Computed values

Q: What does vdW-DF3-opt1 give for Ta2AuAl(100) (space group I4/mmm, no. 139) (9.7 Å thick film)?
A: The electronic DOS in a window of about ±0.2 eV centered on the Fermi energy is 0.725 states/eV per atom.